First-principles data

At the r²SCAN ΔSCF on r²SCAN+rVV10 geometries level, (001)-oriented monoclinic ZrO$_{2}$ after surface hydroxylation (7.5 × 10¹⁴ OH/cm² in bridging sites) (remark: its lab check passed, but had no case like this; its calibration, in a metal, may not carry over) shows a core-level Zr 3d5/2 binding energy (interior line, about 5 Å deep, from the vacuum level, calibrated to one measured line) of 186.62 eV.